Relaxed structures from a DFT study of these cases:
- N on O's site with added H near the interface of amorphous Al2O3 on amorphous In3GaZn2O8
- N on O's site near the interface of amorphous Al2O3 on amorphous In3GaZn2O8

They can include metastable forms and reference structures, such as a clean host or a free molecule. Learned potentials proposed many of the starting structures, and made any amorphous part.

A periodic cell (Al52Ga10HIn30NO157Zn20, charge +4), relaxed in r2SCAN:
271
Lattice="11 0 0 0 11 0 0 0 26.1985" pbc="T T T"
O 7.576 9.452 0.318
O 0.361 10.055 0.251
In 8.277 3.439 0.532
In 2.599 3.727 0.686
O 5.588 7.146 0.707
Zn 3.63 0.322 0.811
Zn 6.945 0.206 0.858
O 9.286 5.1 1.094
Ga 5.785 5.252 1.093
In 3.506 7.426 1.109
In 9.442 9.114 1.142
O 6.048 3.154 1.235
O 1.365 7.707 1.191
O 3.905 5.197 1.448
In 0.136 6.004 1.427
Zn 0.114 2.378 1.651
O 9.259 2.175 1.845
O 3.325 9.645 1.756
O 3.367 2.008 1.954
Zn 1.391 9.707 1.958
O 1.111 3.927 2.301
O 9.506 7.444 2.409
O 5.907 0.058 2.515
O 0.912 0.751 2.636
O 8.926 10.481 2.706
O 6.596 5.587 2.812
Zn 8.529 5.69 2.773
In 5.388 2.079 2.86
O 4.04 7.238 3.188
Zn 4.181 5.174 3.416
Ga 2.411 1.49 3.477
In 4.413 9.463 3.53
Ga 10.406 0.067 3.621
O 0.626 6.446 3.649
O 0.28 9.377 3.604
Zn 9.023 2.619 3.682
O 7.256 1.908 3.971
O 9.581 4.429 4.117
Ga 10.253 7.688 4.103
In 7.37 10.674 4.239
O 3.654 0.367 4.307
O 4.771 3.526 4.258
In 0.74 4.389 4.345
Zn 2.391 7.103 4.257
O 6.215 8.932 4.35
In 6.44 6.868 4.551
O 10.197 1.418 4.846
O 1.844 2.547 4.884
O 2.669 5.279 4.854
O 8.574 7.054 4.974
O 3.066 8.7 5.201
Zn 1.297 9.414 5.244
In 6.515 2.75 5.694
O 6.913 4.848 5.743
O 8.932 10.141 5.697
O 10.931 8.018 5.868
Zn 4.465 0.406 6.045
In 3.36 3.782 6.003
O 6.499 0.482 6.12
In 8.985 4.944 6.068
O 5.24 6.865 6.277
Zn 1.296 1.496 6.468
O 4.678 2.295 6.607
O 0.168 4.627 6.603
O 1.142 10.583 6.711
In 9.417 0.861 6.776
O 8.404 2.825 6.82
In 8.879 8.35 6.809
Zn 0.409 6.504 7.018
In 3.967 8.233 7.076
Zn 5.891 5.399 7.303
O 2.243 2.855 7.596
O 9.342 6.388 7.565
O 4.365 10.301 7.662
O 1.864 7.609 7.771
O 7.119 8.752 7.917
O 10.981 1.593 8.023
O 4.197 4.671 8.045
Ga 0.899 9.245 7.955
In 6.532 10.79 8.144
In 0.449 3.589 8.545
O 10.185 8.929 8.523
In 4.105 2.541 8.593
O 8.468 0.595 8.732
In 7.823 2.778 8.839
O 6.819 4.75 8.948
O 5.968 1.716 9.062
Zn 8.485 5.765 9.139
O 4.23 7.967 9.207
Zn 1.081 0.655 9.443
O 9.548 4.085 9.494
O 1.71 9.782 9.535
Zn 2.265 7.403 9.721
In 6.459 8.121 9.753
In 3.794 10.122 9.795
O 3.001 1.177 9.886
In 4.711 5.258 9.981
Ga 10.091 8.136 10.211
O 5.943 10.112 10.244
O 1.646 3.884 10.303
O 8.433 7.262 10.378
O 0.463 6.926 10.473
O 4.451 3.326 10.745
In 9.235 0.452 10.769
O 0.07 1.462 10.861
Zn 5.958 2.01 11.046
O 7.956 2.193 10.967
O 5.897 6.557 11.024
Ga 2.766 2.607 11.076
O 3.09 6.203 11.128
O 9.838 9.544 11.363
In 8.963 3.906 11.522
In 1.204 5.38 11.756
O 3.712 9.529 11.878
Zn 7.747 6.954 12.265
In 4.436 7.439 12.254
Zn 5.678 10.267 12.372
O 10.735 3.786 12.491
O 5.533 1.117 12.623
O 7.714 5.025 12.624
Ga 0.137 1.87 12.716
N 2.139 2.201 12.835
O 6.209 8.456 12.774
O 9.788 0.552 13.006
Ga 9.922 9.54 13.293
O 2.307 3.537 13.378
O 8.747 8.06 13.519
O 2.797 1.215 13.635
In 2.547 9.514 13.556
O 0.632 5.829 13.711
O 0.621 8.76 13.812
O 3.363 7.583 13.937
O 5.688 3.697 14.103
Ga 6.061 1.813 14.237
Al 7.474 4.284 14.254
Al 10.926 4.262 14.338
O 7.82 2.466 14.421
Zn 3.887 4.003 14.479
H 2.333 1.208 14.581
O 0.02 2.42 14.553
In 7.096 8.661 14.675
O 6.435 10.637 14.706
O 9.283 4.664 14.831
Al 0.642 7.212 14.791
O 9.55 10.091 15.091
In 9.23 1.149 15.225
O 7.159 5.721 15.376
O 2.988 9.453 15.595
O 3.99 5.726 15.801
O 10.158 7.264 15.833
Al 3.57 7.623 15.773
O 1.758 0.991 15.914
Al 8.887 5.986 15.936
O 5.308 1.588 16.019
O 0.746 4.334 16.038
O 1.863 6.899 16.012
O 5.538 7.707 15.977
Al 0.974 2.528 16.193
O 3.039 3.394 16.251
Al 6.201 0.096 16.387
Al 5.676 5.873 16.392
Al 9.758 8.943 16.392
Al 2.321 5.158 16.478
Al 1.869 10.405 16.502
O 8.048 8.459 16.676
O 7.861 0.456 16.888
O 10.322 2.111 16.93
Al 4.536 2.829 17.043
O 0.331 9.663 17.067
O 5.647 4.212 17.26
O 5.483 9.843 17.403
O 8.813 5.09 17.485
Al 6.498 8.27 17.531
Al 9.47 3.452 17.614
O 3.658 7.856 17.799
O 6.558 6.412 18.004
O 7.852 2.877 18.072
O 2.68 10.556 18.122
Al 7.136 4.531 18.186
O 2.289 5.31 18.266
Al 4.067 9.465 18.367
Al 7.852 1.182 18.474
O 4.158 2.041 18.575
O 1.407 2.563 18.649
Al 0.705 9.645 18.817
Al 2.593 6.95 18.887
Al 2.556 1.213 19.031
O 6.4 0.563 19.24
O 10.239 3.546 19.229
O 1.288 8.061 19.242
Al 1.119 4.363 19.273
O 6.747 8.552 19.293
O 10.085 9.145 19.403
O 9.312 0.906 19.463
Al 10.878 1.845 19.532
O 0.848 0.245 19.602
O 0.043 5.774 19.559
Al 7.17 6.838 19.753
O 7.484 4.813 19.924
O 8.897 6.849 20.046
Al 10.619 7.471 20.011
Al 5.084 1.573 20.092
Al 9.4 5.089 20.054
O 4.438 9.41 20.153
Al 6.316 9.995 20.368
Al 9.41 10.399 20.405
O 3.397 6.732 20.454
O 3.325 0.962 20.609
O 1.911 4.252 20.913
O 5.891 6.414 20.922
O 5.941 2.852 21.043
O 7.905 10.217 21.159
O 0.479 1.954 21.253
Al 4.754 7.774 21.263
Al 6.119 4.664 21.4
O 5.533 0.382 21.469
Al 0.936 0.244 21.629
O 2.038 9.847 21.613
Al 3.77 10.485 21.603
O 9.807 4.656 21.701
Al 2.951 5.515 21.654
O 0.065 7.478 21.723
O 10.38 10.469 21.843
O 6.072 8.813 21.971
Al 1.398 3.092 22.173
O 4.367 4.613 22.245
Al 6.512 1.672 22.403
Al 1.649 8.181 22.444
Al 0.069 5.768 22.605
O 3.584 8.223 22.586
Al 7.455 9.552 22.734
O 8.178 2.277 22.759
O 1.847 6.304 22.776
O 7.17 4.863 22.894
O 2.808 2.481 23.082
Al 8.798 4.086 23.056
O 0.62 4.055 23.37
O 3.959 10.899 23.393
O 1.061 0.559 23.47
O 8.885 8.842 23.522
Al 10.325 9.923 23.503
O 6.98 0.068 23.625
Al 4.177 3.467 23.595
O 5.602 2.42 23.761
O 9.792 5.852 23.86
O 0.713 8.855 23.911
Al 2.694 0.94 23.97
O 4.954 6.374 24.183
Al 4.124 7.869 24.229
Al 8.59 1.528 24.34
Al 6.52 5.729 24.319
Al 5.394 10.768 24.434
Al 9.197 7.337 24.507
O 9.837 0.285 24.61
O 9.338 3.33 24.671
O 5.384 9.049 24.849
O 7.516 7.072 24.935
Al 0.065 3.835 25.016
Al 0.542 0.588 25.377
O 4.028 3.375 25.376
O 2.793 8.033 25.356
O 2.352 0.617 25.625
O 6.596 4.555 25.644
O 7.489 1.744 25.732
Al 5.713 2.581 25.658
Al 1.009 8.403 25.665
O 10.255 7.761 25.843
O 5.204 0.747 25.9
O 0.445 2.307 25.897
Al 6.539 8.194 25.904
O 1.039 4.934 25.998

A periodic cell (Al52Ga10HIn30NO157Zn20, charge +3, net moment 1 μB), relaxed in r2SCAN:
271
Lattice="11 0 0 0 11 0 0 0 26.1985" pbc="T T T"
O 7.553 9.453 0.311
O 0.319 10.053 0.25
In 8.249 3.437 0.506
In 2.578 3.752 0.685
O 5.571 7.156 0.683
Zn 6.888 0.198 0.836
Zn 3.579 0.347 0.793
O 9.262 5.095 1.089
Ga 5.768 5.266 1.078
In 3.493 7.454 1.117
In 9.413 9.111 1.147
O 6.009 3.161 1.217
O 1.345 7.713 1.188
O 3.889 5.218 1.444
In 0.114 6.009 1.432
Zn 0.09 2.402 1.661
O 9.232 2.196 1.838
O 3.301 9.675 1.761
O 3.338 2.03 1.942
Zn 1.365 9.71 1.962
O 1.091 3.95 2.311
O 9.496 7.44 2.416
O 5.893 0.084 2.509
O 0.899 0.772 2.638
O 8.923 10.485 2.715
O 6.577 5.613 2.804
Zn 8.513 5.681 2.774
In 5.367 2.098 2.865
O 4.032 7.276 3.185
Zn 4.192 5.208 3.416
Ga 2.39 1.526 3.484
In 4.407 9.509 3.533
Ga 10.4 0.079 3.635
O 0.278 9.393 3.617
Zn 9.015 2.656 3.678
O 0.634 6.471 3.656
O 7.245 1.949 3.96
O 9.581 4.464 4.13
Ga 10.25 7.699 4.11
In 7.375 10.713 4.248
O 3.669 0.43 4.301
O 4.77 3.555 4.257
Zn 2.399 7.14 4.28
O 6.22 8.968 4.329
In 0.747 4.421 4.369
In 6.454 6.909 4.555
O 10.186 1.457 4.827
O 1.847 2.579 4.904
O 2.684 5.312 4.852
O 8.576 7.097 4.996
O 3.072 8.754 5.212
Zn 1.282 9.419 5.28
In 6.532 2.787 5.701
O 6.925 4.892 5.733
O 8.948 10.194 5.714
O 10.929 8.038 5.869
In 3.388 3.837 6.024
Zn 4.458 0.496 6.053
O 6.487 0.522 6.092
In 8.999 4.995 6.09
O 5.242 6.928 6.273
Zn 1.357 1.537 6.534
O 0.19 4.694 6.621
O 4.704 2.366 6.654
O 1.083 10.638 6.705
In 9.498 0.911 6.79
O 8.432 2.866 6.816
In 8.914 8.406 6.839
Zn 0.433 6.574 7.063
In 4.009 8.33 7.097
Zn 5.896 5.453 7.289
O 2.265 2.921 7.598
O 9.367 6.439 7.59
O 4.368 10.401 7.671
O 1.883 7.723 7.791
O 7.144 8.813 7.922
O 4.207 4.738 8.047
Ga 0.94 9.372 8.037
O 0.03 1.642 8.098
In 6.545 10.848 8.121
In 0.49 3.655 8.575
O 10.228 8.989 8.575
O 8.492 0.633 8.698
In 4.087 2.6 8.664
In 7.838 2.825 8.839
O 6.854 4.794 8.906
O 5.994 1.758 9.036
Zn 8.509 5.8 9.171
O 4.309 8.123 9.215
O 9.562 4.11 9.505
Zn 1.183 0.805 9.609
O 1.771 9.884 9.6
Zn 2.313 7.516 9.722
In 6.512 8.226 9.792
In 3.869 10.248 9.868
O 3.061 1.294 9.986
In 4.788 5.302 9.97
O 1.643 3.935 10.327
Ga 10.145 8.176 10.261
O 6.042 10.226 10.292
O 8.483 7.318 10.371
O 0.537 7.015 10.56
In 9.21 0.434 10.722
O 4.565 3.373 10.727
O 0.006 1.459 10.966
Zn 5.983 1.951 11.02
O 7.973 2.17 10.97
O 3.181 6.343 11.028
O 5.984 6.591 10.993
Ga 2.855 2.929 11.391
O 9.824 9.581 11.422
In 9.106 3.814 11.542
In 1.366 5.465 11.841
O 3.833 9.575 11.951
Zn 7.802 6.904 12.228
In 4.511 7.484 12.229
N 2.814 1.333 12.619
O 10.792 3.624 12.602
O 7.833 4.98 12.596
Zn 5.77 10.254 12.604
O 5.512 1.156 12.676
H 3.756 0.939 12.784
Ga 0.149 1.699 12.835
O 2.703 4.12 12.839
O 6.316 8.399 12.769
O 1.825 0.526 12.984
O 9.732 0.53 13.182
Ga 9.9 9.493 13.351
O 8.82 7.946 13.532
In 2.467 9.422 13.507
O 0.561 5.797 13.755
O 0.573 8.685 13.845
O 3.393 7.544 13.909
O 5.719 3.838 14.134
Ga 6.026 2 14.221
Al 7.548 4.306 14.235
Zn 3.878 4.342 14.272
O 7.812 2.466 14.418
Al 10.993 4.188 14.381
O 0.558 2.401 14.53
O 6.397 10.445 14.647
In 7.179 8.504 14.705
Al 0.591 7.166 14.834
O 9.324 4.553 14.893
O 9.484 9.979 15.155
In 9.111 1.037 15.267
O 7.221 5.755 15.353
O 2.974 9.475 15.558
O 3.999 5.734 15.789
Al 3.581 7.616 15.752
O 5.247 1.536 15.889
O 10.155 7.201 15.923
Al 8.931 5.904 15.976
O 1.876 6.897 16.002
O 5.549 7.676 15.96
O 3.005 3.411 16.12
O 0.718 4.348 16.13
Al 1.131 2.543 16.237
Al 6.1 0.011 16.277
Al 5.697 5.844 16.359
Al 2.319 5.157 16.47
Al 9.757 8.877 16.487
Al 1.898 10.352 16.581
O 10.285 2.108 16.744
O 8.043 8.41 16.746
O 7.735 0.4 16.84
O 1.909 1.06 16.798
Al 4.492 2.811 16.91
O 0.34 9.607 17.056
O 5.637 4.168 17.174
O 5.431 9.805 17.386
O 8.769 5.024 17.508
Al 6.471 8.23 17.531
Al 9.426 3.374 17.559
O 3.72 7.751 17.806
O 7.784 2.804 17.993
O 6.521 6.359 17.996
Al 7.092 4.46 18.169
O 2.34 5.267 18.268
O 2.604 10.242 18.258
Al 7.772 1.121 18.435
O 4.13 2.006 18.434
Al 4.089 9.347 18.418
Al 2.464 1.17 18.735
O 1.332 2.628 18.736
Al 0.782 9.58 18.818
Al 2.629 6.893 18.899
O 6.338 0.512 19.23
O 10.069 3.445 19.219
O 1.27 7.944 19.215
Al 1.155 4.35 19.276
O 6.706 8.509 19.293
O 10.1 9.073 19.343
O 9.258 0.836 19.383
Al 10.817 1.831 19.548
O 10.998 5.677 19.5
O 0.777 0.233 19.552
Al 7.139 6.784 19.735
O 7.419 4.752 19.91
Al 4.992 1.542 20.003
Al 9.357 5.002 20.01
O 8.872 6.779 20.002
Al 10.606 7.388 19.956
O 4.442 9.342 20.191
Al 9.392 10.329 20.327
O 3.269 0.907 20.422
Al 6.288 9.963 20.378
O 3.388 6.702 20.488
O 1.879 4.261 20.945
O 5.872 6.386 20.93
O 5.851 2.825 20.993
O 7.891 10.192 21.126
O 0.412 1.924 21.268
Al 4.751 7.75 21.308
O 5.468 0.367 21.444
Al 6.072 4.63 21.384
Al 0.904 0.209 21.526
Al 3.72 10.502 21.522
O 2.009 9.814 21.553
O 9.771 4.63 21.685
Al 2.924 5.506 21.698
O 0.061 7.416 21.67
O 10.357 10.42 21.771
O 6.081 8.787 22
Al 1.346 3.068 22.157
Al 6.448 1.664 22.345
O 4.329 4.579 22.269
Al 1.624 8.143 22.426
Al 0.038 5.743 22.59
O 3.545 8.196 22.593
O 8.117 2.262 22.72
Al 7.475 9.546 22.722
O 1.814 6.285 22.813
O 7.13 4.834 22.877
Al 8.752 4.05 23.024
O 2.744 2.408 23.057
O 3.906 10.866 23.346
O 0.98 0.447 23.44
O 0.588 4.029 23.367
O 8.913 8.868 23.511
Al 10.37 9.971 23.466
O 6.966 0.065 23.604
Al 4.115 3.399 23.578
O 5.551 2.373 23.736
Al 2.609 0.856 23.931
O 9.778 5.858 23.85
O 0.689 8.809 23.892
O 4.948 6.401 24.159
Al 4.098 7.882 24.233
Al 8.504 1.488 24.302
Al 6.503 5.734 24.293
Al 5.354 10.776 24.388
Al 9.198 7.356 24.484
O 9.79 0.293 24.597
O 9.287 3.32 24.642
O 5.353 9.067 24.844
O 7.504 7.088 24.894
Al 0.014 3.834 25.008
Al 0.474 0.591 25.398
O 3.991 3.37 25.357
O 2.775 8.046 25.367
O 2.29 0.606 25.6
Al 5.671 2.573 25.646
O 6.573 4.566 25.628
O 7.437 1.743 25.716
Al 0.982 8.394 25.658
O 5.154 0.74 25.872
O 0.39 2.308 25.898
O 10.231 7.752 25.852
Al 6.521 8.2 25.873
O 1.001 4.927 25.994

A periodic cell (Al52Ga10HIn30NO157Zn20, charge +3, net moment 1 μB), relaxed in r2SCAN:
271
Lattice="11 0 0 0 11 0 0 0 26.1985" pbc="T T T"
O 7.552 9.456 0.31
O 0.323 10.057 0.253
In 8.248 3.442 0.504
In 2.573 3.747 0.683
O 5.57 7.156 0.684
Zn 6.889 0.2 0.838
Zn 3.581 0.34 0.792
O 9.262 5.096 1.093
Ga 5.764 5.265 1.079
In 3.49 7.449 1.117
In 9.41 9.111 1.15
O 6.006 3.161 1.215
O 1.343 7.714 1.192
O 3.885 5.214 1.442
In 0.112 6.01 1.438
Zn 0.083 2.408 1.661
O 9.226 2.196 1.835
O 3.297 9.67 1.761
O 3.331 2.026 1.94
Zn 1.361 9.707 1.967
O 1.087 3.95 2.315
O 9.484 7.442 2.423
O 5.884 0.08 2.506
O 0.89 0.77 2.632
O 8.913 10.485 2.713
O 6.57 5.606 2.805
Zn 8.505 5.681 2.775
In 5.359 2.095 2.858
O 4.022 7.264 3.186
Zn 4.175 5.198 3.415
Ga 2.381 1.523 3.481
In 4.395 9.498 3.537
Ga 10.393 0.08 3.624
O 0.267 9.392 3.621
Zn 8.999 2.655 3.674
O 0.619 6.467 3.659
O 7.232 1.946 3.957
O 9.564 4.46 4.136
Ga 10.234 7.695 4.119
In 7.36 10.706 4.242
O 3.647 0.415 4.298
O 4.752 3.543 4.256
Zn 2.385 7.131 4.277
O 6.211 8.956 4.322
In 0.727 4.416 4.374
In 6.439 6.898 4.559
O 10.166 1.449 4.822
O 1.828 2.571 4.899
O 2.668 5.304 4.853
O 8.561 7.09 5.005
O 3.063 8.736 5.212
Zn 1.271 9.406 5.283
In 6.497 2.784 5.692
O 6.902 4.887 5.731
O 8.918 10.184 5.727
O 10.912 8.029 5.877
In 3.359 3.828 6.028
Zn 4.425 0.483 6.052
O 6.456 0.514 6.075
In 8.977 4.985 6.099
O 5.239 6.925 6.287
Zn 1.327 1.525 6.522
O 0.161 4.685 6.633
O 4.672 2.352 6.65
O 1.143 10.617 6.716
In 9.452 0.917 6.777
O 8.389 2.86 6.817
In 8.892 8.394 6.849
Zn 0.408 6.564 7.079
In 3.985 8.312 7.101
Zn 5.875 5.437 7.293
O 2.227 2.917 7.595
O 9.331 6.425 7.608
O 4.365 10.382 7.675
O 1.868 7.713 7.803
O 4.183 4.718 8.046
O 7.128 8.815 7.956
Ga 0.923 9.368 8.045
O 0.001 1.618 8.052
In 6.518 10.836 8.098
In 0.452 3.615 8.594
O 10.207 8.976 8.567
O 8.443 0.633 8.688
In 4.034 2.575 8.659
In 7.789 2.803 8.844
O 6.82 4.766 8.912
O 5.946 1.725 9.024
Zn 8.478 5.77 9.193
O 4.301 8.126 9.219
O 9.512 4.068 9.515
Zn 1.137 0.795 9.649
O 1.724 9.863 9.63
Zn 2.283 7.503 9.737
In 6.49 8.213 9.819
In 3.836 10.221 9.861
O 3.05 1.238 9.959
In 4.756 5.271 9.97
Ga 10.127 8.148 10.249
O 1.639 3.904 10.33
O 8.458 7.303 10.375
O 6.059 10.227 10.39
O 0.506 6.972 10.545
In 9.142 0.385 10.706
O 4.529 3.338 10.736
O 10.84 1.544 10.849
Zn 5.914 1.939 10.999
O 7.872 2.113 11.019
O 3.155 6.318 11.023
O 5.958 6.556 10.991
Ga 2.828 2.89 11.43
O 9.828 9.562 11.401
In 9.111 3.705 11.55
In 1.347 5.433 11.842
O 3.85 9.496 11.911
Zn 7.831 6.883 12.245
In 4.493 7.416 12.254
N 2.104 1.412 12.508
Zn 5.757 10.169 12.514
O 10.823 3.636 12.604
O 7.877 4.954 12.581
O 5.296 1.174 12.732
Ga 0.214 1.718 12.756
O 6.32 8.32 12.796
O 2.73 4.124 12.862
H 4.299 1.02 12.951
O 9.824 0.513 13.138
Ga 9.953 9.508 13.335
O 2.862 0.705 13.351
O 8.853 7.972 13.523
In 2.566 9.509 13.555
O 0.56 5.805 13.759
O 0.646 8.738 13.839
O 3.404 7.583 13.936
O 5.748 3.815 14.135
Al 7.571 4.304 14.219
Ga 6.062 1.991 14.289
O 7.849 2.435 14.347
Zn 3.898 4.324 14.299
Al 10.99 4.182 14.388
O 0.39 2.336 14.598
O 6.38 10.49 14.579
In 7.208 8.537 14.694
Al 0.631 7.191 14.816
O 9.326 4.539 14.905
O 9.511 10.008 15.139
In 9.247 1.089 15.236
O 7.239 5.757 15.339
O 3.017 9.47 15.618
O 4.021 5.745 15.789
Al 3.6 7.625 15.772
O 5.267 1.538 15.921
O 10.174 7.218 15.898
Al 8.949 5.912 15.97
O 1.891 6.899 16.008
O 5.579 7.688 15.958
O 3.03 3.42 16.114
O 0.742 4.343 16.112
Al 6.136 0.008 16.256
Al 1.103 2.538 16.265
Al 5.72 5.859 16.352
Al 2.335 5.161 16.467
Al 9.781 8.897 16.465
Al 1.922 10.365 16.597
O 8.063 8.439 16.731
O 7.768 0.429 16.795
O 1.921 1.073 16.814
O 10.3 2.105 16.849
Al 4.502 2.825 16.927
O 0.358 9.621 17.057
O 5.65 4.182 17.172
O 5.461 9.814 17.372
O 8.78 5.038 17.508
Al 6.496 8.239 17.526
Al 9.419 3.388 17.599
O 3.747 7.756 17.813
O 7.777 2.816 18.002
O 6.544 6.37 17.992
Al 7.098 4.478 18.174
O 2.353 5.276 18.267
O 2.623 10.254 18.273
Al 7.785 1.121 18.408
O 4.136 2.025 18.447
Al 4.113 9.361 18.408
Al 2.47 1.184 18.747
O 1.338 2.648 18.741
Al 0.795 9.589 18.823
Al 2.645 6.903 18.9
O 6.351 0.518 19.218
O 1.284 7.951 19.212
O 10.059 3.456 19.252
Al 1.174 4.365 19.286
O 6.724 8.52 19.289
O 10.117 9.082 19.349
O 9.26 0.837 19.378
O 0.788 0.248 19.549
Al 10.817 1.84 19.538
O 0.009 5.684 19.503
Al 7.153 6.796 19.74
O 7.428 4.768 19.915
Al 5.007 1.55 20.003
Al 9.367 5.015 20.028
O 8.885 6.791 20.01
Al 10.62 7.398 19.958
O 4.458 9.352 20.186
Al 9.399 10.337 20.326
O 3.28 0.919 20.429
Al 6.301 9.973 20.374
O 3.395 6.71 20.493
O 5.88 6.398 20.929
O 5.862 2.835 20.994
O 1.889 4.272 20.953
O 7.9 10.198 21.128
O 0.418 1.933 21.264
Al 4.759 7.761 21.308
O 5.482 0.375 21.439
Al 6.079 4.64 21.385
Al 0.91 0.22 21.525
O 2.016 9.823 21.549
Al 3.729 10.51 21.518
O 9.778 4.646 21.701
Al 2.934 5.517 21.707
O 0.075 7.421 21.673
O 10.365 10.429 21.77
O 6.089 8.795 22.001
Al 1.351 3.075 22.159
Al 6.455 1.673 22.344
O 4.339 4.586 22.271
Al 1.633 8.153 22.429
Al 0.05 5.752 22.604
O 3.553 8.207 22.593
O 8.124 2.267 22.723
Al 7.483 9.552 22.722
O 1.825 6.295 22.824
O 7.136 4.841 22.88
Al 8.755 4.051 23.029
O 2.75 2.413 23.055
O 3.915 10.874 23.341
O 0.986 0.454 23.438
O 0.597 4.036 23.372
O 8.92 8.875 23.511
Al 10.377 9.979 23.465
O 6.974 0.07 23.606
Al 4.121 3.404 23.577
O 5.556 2.377 23.736
Al 2.615 0.861 23.929
O 9.794 5.868 23.867
O 0.695 8.818 23.894
O 4.951 6.408 24.159
Al 4.099 7.887 24.235
Al 8.506 1.488 24.304
Al 6.506 5.739 24.296
Al 5.359 10.78 24.387
Al 9.201 7.364 24.489
O 9.796 0.299 24.598
O 9.291 3.325 24.645
O 5.354 9.072 24.846
O 7.507 7.094 24.896
Al 0.017 3.843 25.011
Al 0.48 0.596 25.401
O 3.992 3.372 25.356
O 2.775 8.048 25.369
O 2.296 0.607 25.597
Al 5.67 2.573 25.646
O 6.574 4.572 25.63
O 7.438 1.746 25.716
Al 0.983 8.4 25.661
O 5.156 0.742 25.871
O 0.399 2.315 25.9
O 10.232 7.761 25.857
Al 6.519 8.203 25.875
O 1.002 4.933 26
